Calculated properties

[WC] caesium hexafluorobismuthate (CsBiF6), (11-20) film, around 8 Å in thickness: calculated band gap Eg = 2.60 eV
[PBEsol] germanium(II) sulfide (GeS), As_S in a sheet, 1 out of 16: lattice constant a = 3.731 Å, b-axis length = 3.967 Å, thickness d from the bottommost to the topmost atom = 2.768 Å, mean dopant–neighbour distance over the 3 closest atoms = 2.610 Å, change in the in-plane area per atom = -0.942 %
[r2SCAN] Fe2PtNi (space group Cmmm, #65), neutral V_Pt, 32-atom simulation cell: density of electronic states g(E) within roughly 0.4 eV on either side of the Fermi level = 0.652 states/eV per atom, spin polarization near EF = -57.27 %, total magnetization of the cell = 56.59 μB, maximum spin magnetic moment on a single atom = 3.145 μB
[PBE] cubic diamond (carbon), (110) slab, film thickness: 6.3 Å, termination: H: electron affinity = 1.05 eV